[PBEsol] B3PAsSb (space group P3m1, no. 156), under 8 GPa: volume = 13.6 Å³ per atom
[PBEsol] AgCuIn2S4 (space group I-42m, no. 121): bulk modulus = 70 GPa
[vdW-DF-C09] HfVS4 (space group P2/m): calculated band gap = 0.00 eV
[optPBE-vdW] SrCu2Te2 (space group I4/mmm, no. 139): calculated band gap = 0.48 eV
[PET-MAD-S 1.6 (machine-learned potential)] MgZn4Te4S (space group I-4): bulk modulus = 48 GPa
[optB86b-vdW] BeInAlTeSe3 (space group P1), at 1.5 GPa: calculated band gap = 1.30 eV
[PBEsol] HfZr2O6 (space group P-31m, no. 162) (remark: without LO-TO splitting): highest zone-center phonon frequency = 728 cm⁻¹
[OFR2] PdPtF6 (space group R-3, no. 148), +1% [0001] uniaxial strain: density of states within about 0.2 eV of the Fermi level = 1.066 states/eV per atom
[CHGNet 0.3.0 (machine-learned potential)] CoGe2 (space group Cmce, no. 64), [001]–[100] shear strain: +5.4%: lowest optical phonon at the zone centre (negative if imaginary) = 23.89 cm⁻¹
[HSE06] TaVN2 (space group Pmn21) (remark: doubtful: it includes the strain energy of another functional's geometry): formation energy = -0.79 eV per atom
[AM05] Re3FeB4 (space group Pm, no. 6) (remark: doubtful: it includes the strain energy of another functional's geometry): formation energy = -0.24 eV per atom
[PET-OMAD-S (machine-learned potential)] CsK3Cl4 (space group Cmmm, no. 65), (010)-plane biaxial strain: +4.5%, cell clamped out of plane (remark: without LO-TO splitting): highest zone-center phonon frequency = 146 cm⁻¹
[r2SCAN] NbTaV (space group Imma, no. 74), [100]–[001] shear strain: +3%: lowest optical phonon at the zone centre (negative if imaginary) = 95.81 cm⁻¹
[PBEsol] VPt3 (space group Fmmm, no. 69): density of states within about 0.4 eV of the Fermi level = 0.948 states/eV per atom, spin polarisation near the Fermi level = 17.13 %, largest spin moment on one atom = 0.517 μB [measured: VPt3 (phase not stated): ordered moment = 1 μB (for V, 1.7 K, atomically ordered)]
[PBEsol] LaZrAs2 (space group R-3m, no. 166) (remark: without LO-TO splitting): highest zone-center phonon frequency = 223 cm⁻¹
[HSE06] CaNiC (space group P42/mmc): density of states within about 0.2 eV of the Fermi level = 0.311 states/eV per atom, shear modulus (Hill average) = 48.93 GPa, Young's modulus (Hill average) = 126.3 GPa, elastic constant C11 = 305.2 GPa, elastic constant C12 = 23.41 GPa, elastic constant C13 = 44.22 GPa
[PBEsol] AuAlS2 (space group C2/c, no. 15), (001)-plane biaxial strain: +1.5%, cell clamped out of plane (remark: without LO-TO splitting): highest zone-center phonon frequency = 441 cm⁻¹
[r²SCAN+rVV10] Ta2Ni3Rh (space group R-3m, no. 166) (remark: doubtful: the average over energy may be far from the value at the Fermi level itself, and can even change the other way): density of states within about 0.2 eV of the Fermi level = 1.116 states/eV per atom
[SOGGA] TaRuIrCo (space group Pmmm, no. 47): formation energy = -0.39 eV per atom
[PBEsol] SrCu5 (space group F-43m, no. 216) (remark: without LO-TO splitting): highest zone-center phonon frequency = 268 cm⁻¹
[r2SCAN] TaRh (space group P4/mmm): density = 15.10 g/cm³, mean distance to the nearest neighbour = 2.782 Å, lattice constant a = 2.856 Å, lattice constant c = 3.827 Å, mean distance from the Ta site to its 12 nearest neighbours = 2.807 Å
[r²SCAN+SOC] NbPt6Sn (space group P4/mmm, no. 123): formation energy = -0.49 eV per atom
[PET-OMAD-S (machine-learned potential)] SrAl2Si2O8 (space group P-3, no. 147): mean lattice thermal conductivity at 300 K = 5.474 W/(m K), lattice thermal conductivity across the c axis at 300 K = 6.288 W/(m K), lattice thermal conductivity along the c axis at 300 K = 3.846 W/(m K), mean lattice thermal conductivity at 300 K with a single isotope of each element = 5.489 W/(m K)
[r2SCAN] Pd2Te2SeS (space group Pm, no. 6): volume = 21.7 Å³ per atom
[OFR2] SnGeSi (space group Imm2, no. 44) (remark: doubtful: it includes the strain energy of another functional's geometry): formation energy = 0.08 eV per atom
[PBEsol] Ba3SSe2 (space group C2/c, no. 15): bulk modulus = 42 GPa
[HSE06+D3(BJ)] TaNb3Se2 (space group P4mm, no. 99): density of states within about 0.2 eV of the Fermi level = 0.345 states/eV per atom
[r2SCAN] Ti2Ag4Ni2B (space group I4/mmm, no. 139), constrained to the Ti2Rh4Ni2B lattice: density of states within about 0.2 eV of the Fermi level = 0.794 states/eV per atom, spin polarisation near the Fermi level = 46.53 %, largest spin moment on one atom = 1.266 μB
[HSE06] TaGeAs (space group P3212): density of states within about 0.4 eV of the Fermi level = 0.358 states/eV per atom, shear modulus (Hill average) = 84.36 GPa, Young's modulus (Hill average) = 215.4 GPa, highest zone-centre vibration of the computed cell = 242.0 cm⁻¹, energy of mixing from TaGe2 and TaAs2 in the P6222 structure = 5.882 meV/atom, Poisson's ratio (Hill average) = 0.277
[AM05] CoRh2Ni (space group I-4m2, no. 119), constrained to the CoRh2Pt lattice: net magnetic moment = 0.91 μB per atom
[revTPSS] ZrTi3Mo6Cr2 (space group R3m): density of states within about 0.4 eV of the Fermi level = 0.695 states/eV per atom
[PBEsol] Sc3ZnAlIn (space group I4/mmm): longitudinal speed of sound in a polycrystal = 5.341 km/s, transverse speed of sound in a polycrystal = 3.000 km/s, elastic Debye temperature = 369.3 K